Formula	Case	Functional	Remark	¹⁷O quadrupolar coupling constant C_Q [MHz]	Electric field gradient asymmetry parameter
non-crystalline InGaZnO4 formed by cooling at 270 kelvin per picosecond	O atom (bonded to 2 Ga and 2 Zn; 3.96 Å from the defect) at an O vacancy holding one H (charge -1; as H on metal; the missing O was bonded to 2 In, 1 Ga and 1 Zn; nearest metals In at 1.9 Å, Ga at 1.9 Å, Zn at 2.0 Å, In at 2.7 Å and Ga at 3.6 Å)	r²SCAN	such values missed their lab check; a learned potential made the glass; it may ionize in a larger cell; metals trap two of the electrons, and in HSE06 such forms are almost never as stable as charge +1	2.81	0.61